Simulation summary

Ca4Be3(SeO4)F12 [P-4m2]
functional: r2SCAN+rVV10
density ρ: 3.14 g/cm³
cohesive energy: 5.30 eV atom⁻¹

Cs2Ni5Al2O6(AsO4)2 [P-1]
functional: r2SCAN+U+rVV10
density ρ: 5.01 g/cm³
energy above the lowest-energy combination of other phases: 19 meV/atom

Ni3Sn4 [C2/m]
functional: r2SCAN
density ρ: 8.71 g/cm³
energy above the lowest-energy combination of other phases: 7 meV/atom
cohesive energy: 4.03 eV atom⁻¹
Fermi-level density of states: 0.39 per eV per atom
observed: density 8.65 g/cm³ (298 K)

K2Mo3S4 [R-3]
functional: r2SCAN
density ρ: 4.00 g/cm³
energy above the lowest-energy combination of other phases: 62 meV/atom
cohesive energy: 4.34 eV atom⁻¹